Calculations on the (010) Cd2HgS2Se surface (space group #44) (4.2 Å film) with mBEEF yield an E_vac − E_CBM of 4.02 eV. With LDA, we obtain for the (11-20) CdZn2S2Se surface (space group #160) (5.9 Å film) an E_vac − E_CBM of 4.20 eV.